First-principles data

- Ti₃Ru (#225): HSE06 (remark: doubtful: the cells may be in different spin or electronic states, so their differences needn't come from the stated change) density of states within about 0.2 eV of the Fermi level 1.385 states/eV per atom, mean Fermi velocity 3.487 10⁵ m/s
- Zr₄AlC₂P (#187): PBEsol density of states within about 0.2 eV of the Fermi level 0.462 states/eV per atom, shear modulus (Hill average) 98.18 GPa, Young's modulus (Hill average) 241.6 GPa, elastic constant C11 271.1 GPa, elastic constant C12 81.14 GPa, elastic constant C13 95.21 GPa
- YAuZnAl₂ (#107): HSE06 density of states within about 0.2 eV of the Fermi level 0.319 states/eV per atom
- HfZr₂ (#191), (0001) plane strained biaxially by -0.5%: HSE06 density of states within about 0.2 eV of the Fermi level 0.514 states/eV per atom, mean Fermi velocity 3.830 10⁵ m/s, energy relative to the unstrained cell 0.865 meV/atom, mean in-plane stress, positive in tension -1.232 GPa
- RhPt₂Sn (#123), uniaxial strain ∥ [110]: +2.4%: optB88-vdW density of states within about 0.2 eV of the Fermi level 0.666 states/eV per atom, mean Fermi velocity 2.852 10⁵ m/s
- Sc2Pd3Pt (R-3m): WC density of states within about 0.2 eV of the Fermi level 0.717 states/eV per atom
- CoSi (#62): HSE06 density of states within about 0.2 eV of the Fermi level 0.166 states/eV per atom
- ScSb (#194), pressurized to 0.5 GPa: r²SCAN+rVV10 density of states within about 0.2 eV of the Fermi level 0.190 states/eV per atom, mean Fermi velocity 5.051 10⁵ m/s
- BaLaPd₂Sb₂ (#164): vdW-DF density of states within about 0.2 eV of the Fermi level 0.498 states/eV per atom
- Mo₃Co₂Ni (#187): PBEsol+SOC density of states within about 0.2 eV of the Fermi level 1.037 states/eV per atom, largest spin moment on one atom 0.525 μB, largest orbital moment on one atom, in size 0.040 μB
- BaHgAsH (#129), (001) plane strained biaxially by -1.5%: r²SCAN density of states within about 0.2 eV of the Fermi level 0.074 states/eV per atom, energy relative to the unstrained cell 2.389 meV/atom, mean in-plane stress, positive in tension -1.114 GPa
- Ti₂Pt₂NiCuAl₂ (#115), uniaxial strain ∥ [001]: -3%, transverse dimensions constant: SG4 density of states within about 0.2 eV of the Fermi level 0.615 states/eV per atom, energy relative to the unstrained cell 8.517 meV/atom, uniaxial stress, positive in tension -6.564 GPa
- TaMoIr2 (Cmmm): LDA density of states within about 0.2 eV of the Fermi level 0.730 states/eV per atom, mean Fermi velocity 5.487 10⁵ m/s
- FePt₂Hg (#123): HISS density of states within about 0.2 eV of the Fermi level 0.211 states/eV per atom, spin polarisation near the Fermi level -25.13 %, largest spin moment on one atom 3.749 μB
- Ru₃Pt₂Ni (#123), (100) plane strained biaxially by +1.5%: WC density of states within about 0.2 eV of the Fermi level 1.367 states/eV per atom
- LaTi₂CoIr (#63): HSE06 density of states within about 0.2 eV of the Fermi level 0.723 states/eV per atom
- YRh₂Sn (#139): optB88-vdW density of states within about 0.2 eV of the Fermi level 0.426 states/eV per atom, mean Fermi velocity 5.109 10⁵ m/s
- AgZr₂Al (#123), using the MgZr₂Al cell parameters: LDA (VWN) density of states within about 0.2 eV of the Fermi level 0.958 states/eV per atom, mean Fermi velocity 3.671 10⁵ m/s
- MgNiP (#187): HSE06 density of states within about 0.2 eV of the Fermi level 0.280 states/eV per atom, mean Fermi velocity 9.668 10⁵ m/s
- TiNbTaN₃ (#8): PBEsol density of states within about 0.2 eV of the Fermi level 0.526 states/eV per atom, shear modulus (Hill average) 212.7 GPa, Young's modulus (Hill average) 523.0 GPa, Drude plasma energy (mean over directions) 3.296 eV, resistivity times mean free path, ρλ (mean over directions) 14.07 10⁻¹⁶ Ω m², Poisson's ratio (Hill average) 0.229
- Ni2Ag3 (R-3m): PBEsol+SOC density of states within about 0.2 eV of the Fermi level 0.872 states/eV per atom, largest orbital moment on one atom, in size 0.045 μB
- Pb₄GeSn₃ (#38), (010) plane strained biaxially by -0.8%: LDA density of states within about 0.2 eV of the Fermi level 0.168 states/eV per atom, energy relative to the unstrained cell 1.107 meV/atom, mean in-plane stress, positive in tension -0.555 GPa
- LaPd₂GeSi (#107), using the LaCu₂GeSi cell parameters: vdW-DF3-opt2 density of states within about 0.2 eV of the Fermi level 0.551 states/eV per atom
- Pd₂CoAu (#123): PBEsol+SOC density of states within about 0.2 eV of the Fermi level 0.886 states/eV per atom, largest spin moment on one atom 2.005 μB, largest orbital moment on one atom, in size 0.121 μB
- VIr2Rh (P4/mmm), -2% biaxial strain in the (110) plane: BEEF-vdW density of states within about 0.2 eV of the Fermi level 0.558 states/eV per atom, mean Fermi velocity 4.818 10⁵ m/s, energy relative to the unstrained cell 23.67 meV/atom, mean in-plane stress, positive in tension -13.79 GPa
- RhAg2CuAl4 (P3m1): HSE06 density of states within about 0.2 eV of the Fermi level 0.191 states/eV per atom
- NiAs-type PtSn (P63/mmc), -0.75% biaxial strain in the (0001) plane: SG4 density of states within about 0.2 eV of the Fermi level 0.355 states/eV per atom, mean Fermi velocity 9.902 10⁵ m/s, energy relative to the unstrained cell 1.846 meV/atom, mean in-plane stress, positive in tension -2.084 GPa
- PtAu₂ (#164): PBEsol density of states within about 0.2 eV of the Fermi level 0.403 states/eV per atom, mean Fermi velocity 8.185 10⁵ m/s, Drude plasma energy (mean over directions) 6.920 eV, Drude plasma energy (in the basal plane) 7.069 eV, Drude plasma energy (along c) 6.611 eV, resistivity times mean free path, ρλ (mean over directions) 8.977 10⁻¹⁶ Ω m²
- Ta₂Au (#129): HISS+SOC density of states within about 0.2 eV of the Fermi level 0.456 states/eV per atom
- Cu₃Ni₃Sn₂ (#69), (100) plane strained biaxially by -3%: r²SCAN density of states within about 0.2 eV of the Fermi level 0.479 states/eV per atom, energy relative to the unstrained cell 13.77 meV/atom, mean in-plane stress, positive in tension -6.149 GPa
- SrAuIn₂Ge (#107), uniaxial strain ∥ [110]: +1%, transverse dimensions constant: HSE03 density of states within about 0.2 eV of the Fermi level 0.236 states/eV per atom, energy relative to the unstrained cell 0.694 meV/atom, uniaxial stress, positive in tension 0.891 GPa
- Zr₂SSeTe₂ (#156): rVV10 density of states within about 0.2 eV of the Fermi level 0.218 states/eV per atom, shear modulus (Hill average) 18.37 GPa, Young's modulus (Hill average) 46.24 GPa, elastic constant C11 84.63 GPa, elastic constant C12 21.29 GPa, elastic constant C13 14.24 GPa